Simulation summary

Compound	Space group	Case	Theory	Median heat-carrier MFP [nm]	Thermal-conductivity-weighted median phonon group velocity [km s⁻¹]	τ_median of heat-conducting phonons [ps]
Rb2UO4	I4/mmm	at 600 K	r2SCAN	3.4	2.5	1.7